Formula & System & Method & Remark & Result \\
\hline
bare RuO$_2$(110) surface & ordered monolayer of the phosphonic acid C12H27O3P (R-PO(OH)2 → RPO3H* + H*, R = dodecyl, H* on a surface anion) & BEEF-vdW on rev-vdW-DF2 geometries & not checked against measurements; r2SCAN+rVV10's magnetism here may be an artefact; a small difference, which magnifies errors; at one density or more, a proton has passed between the heads, so the equation gives their average form; at one density or more, without spin, though the layer may be magnetic & reaction energy ΔE$_r$ per molecule inserted into the monolayer (from 2.55 to 3.40 molecules/nm², negative if downhill) -1.7 eV \\
bare monoclinic ZrO2(001) & ordered monolayer of the amine C10H6F17N (R-NH2 → RNH2*, R = 1H,1H,2H,2H-perfluorodecyl) & r2SCAN+rVV10 on rev-vdW-DF2 geometries & not checked against measurements; the surface may rebuild to a lower form; a small difference, which magnifies errors; at one density or more, includes a rearrangement of the surface & reaction energy ΔE$_r$ per molecule inserted into the monolayer (from 1.86 to 2.48 molecules/nm², negative if downhill) -2.8 eV; reaction energy ΔE$_r$ per molecule inserted into the monolayer (from 2.48 to 3.73 molecules/nm², negative if downhill) -2.1 eV \\
bare Co(0001) & ordered monolayer of the thiol C6H5F9S (R-SH → RS* + ½ H2, R = 1H,1H,2H,2H-perfluorohexyl) & BEEF-vdW on rev-vdW-DF2 geometries & not checked against measurements; a small difference, which magnifies errors & reaction energy ΔE$_r$ per molecule inserted into the monolayer (from 2.72 to 3.17 molecules/nm², negative if downhill) -1.6 eV; reaction energy ΔE$_r$ per molecule inserted into the monolayer (from 3.17 to 3.81 molecules/nm², negative if downhill) -2.5 eV \\
(111) face of bare aluminum & ordered monolayer of the carboxylic acid C13H10O2 (R-COOH → RCOO* + ½ H2, R = biphenyl-4-yl) & BEEF-vdW on rev-vdW-DF2 geometries & not checked against measurements; a thicker slab binds a little more weakly; a small difference, which magnifies errors & reaction energy ΔE$_r$ per molecule inserted into the monolayer (from 3.63 to 4.15 molecules/nm², negative if downhill) -2.9 eV; reaction energy ΔE$_r$ per molecule inserted into the monolayer (from 4.15 to 4.84 molecules/nm², negative if downhill) -1.3 eV \\
(110) face of bare tantalum & ordered monolayer of the alkyne C20H38 (R-C≡CH → RCC* + ½ H2, R = octadecyl) & BEEF-vdW on rev-vdW-DF2 geometries & not checked against measurements; a small difference, which magnifies errors & reaction energy ΔE$_r$ per molecule inserted into the monolayer (from 3.72 to 4.35 molecules/nm², negative if downhill) -5.1 eV; reaction energy ΔE$_r$ per molecule inserted into the monolayer (from 4.35 to 5.21 molecules/nm², negative if downhill) -3.4 eV \\
(110) face of bare tungsten & ordered monolayer of the carboxylic acid C12H25NO2 (R-COOH → RCOO* + ½ H2, R = 11-aminoundecyl) & BEEF-vdW on rev-vdW-DF2 geometries & not checked against measurements; a small difference, which magnifies errors; at one density or more, a carboxylate has bent over, and binds through its carbon too & reaction energy ΔE$_r$ per molecule inserted into the monolayer (from 3.54 to 4.04 molecules/nm², negative if downhill) -3.2 eV; reaction energy ΔE$_r$ per molecule inserted into the monolayer (from 4.04 to 4.72 molecules/nm², negative if downhill) -1.4 eV \\
bare Pt(111) & ordered monolayer of the phosphonic acid C11H25O4P (R-PO(OH)2 → RPO3H* + ½ H2, R = 11-hydroxyundecyl) & r2SCAN+rVV10 on rev-vdW-DF2 geometries & not checked against measurements; a small difference, which magnifies errors; at one density or more, includes a rearrangement of the surface & reaction energy ΔE$_r$ per molecule inserted into the monolayer (from 4.28 to 5.00 molecules/nm², negative if downhill) -2.4 eV \\
bare Mo(110) & ordered monolayer of the alcohol C8H18O (R-OH → RO* + ½ H2, R = octyl) & r2SCAN+rVV10 on rev-vdW-DF2 geometries & not checked against measurements; a small difference, which magnifies errors & reaction energy ΔE$_r$ per molecule inserted into the monolayer (from 3.58 to 4.09 molecules/nm², negative if downhill) -2.3 eV; reaction energy ΔE$_r$ per molecule inserted into the monolayer (from 4.09 to 4.77 molecules/nm², negative if downhill) -2.0 eV \\
(111) face of bare iridium & ordered monolayer of the carboxylic acid C12H22O2 (R-COOH → RCOO* + ½ H2, R = undec-10-enyl) & rev-vdW-DF2 & not checked against measurements; a thicker slab probably binds a little more strongly; a small difference, which magnifies errors & reaction energy ΔE$_r$ per molecule inserted into the monolayer (from 3.93 to 4.49 molecules/nm², negative if downhill) -1.8 eV; reaction energy ΔE$_r$ per molecule inserted into the monolayer (from 4.49 to 5.24 molecules/nm², negative if downhill) -1.2 eV \\
(0001) face of bare titanium & ordered monolayer of the carboxylic acid C11H5F17O2 (R-COOH → RCOO* + ½ H2, R = 1H,1H,2H,2H-perfluorodecyl) & BEEF-vdW on rev-vdW-DF2 geometries & not checked against measurements; r2SCAN+rVV10's magnetism here may be an artefact; a small difference, which magnifies errors; at one density or more, a carboxylate has bent over, and binds through its carbon too; at one density or more, without spin, though the layer may be magnetic & reaction energy ΔE$_r$ per molecule inserted into the monolayer (from 2.25 to 2.69 molecules/nm², negative if downhill) -5.3 eV; reaction energy ΔE$_r$ per molecule inserted into the monolayer (from 2.69 to 3.37 molecules/nm², negative if downhill) -5.4 eV \\
bare ZrN(100) surface & ordered monolayer of the amine C12H27N (R-NH2 → RNH2*, R = dodecyl) & BEEF-vdW on rev-vdW-DF2 geometries & not checked against measurements; a small difference, which magnifies errors & reaction energy ΔE$_r$ per molecule inserted into the monolayer (from 3.18 to 3.82 molecules/nm², negative if downhill) -1.5 eV; reaction energy ΔE$_r$ per molecule inserted into the monolayer (from 3.82 to 4.77 molecules/nm², negative if downhill) -1.8 eV \\
bare m-HfO$_2$(001) surface & ordered monolayer of the carboxylic acid C12H24O3 (R-COOH → RCOO* + H*, R = 11-hydroxyundecyl, H* on a surface anion) & optB88-vdW on rev-vdW-DF2 geometries & not checked against measurements; the surface may rebuild to a lower form; a small difference, which magnifies errors; at one density or more, includes a rearrangement of the surface & reaction energy ΔE$_r$ per molecule inserted into the monolayer (from 2.53 to 3.79 molecules/nm², negative if downhill) -3.7 eV \\